Simulation summary

Ti2WMoC3 (P1), Nb substituting for Mo, 1 in 4; r2SCAN+SOC; density of states within about 0.4 eV of the Fermi level 0.354 states/eV per atom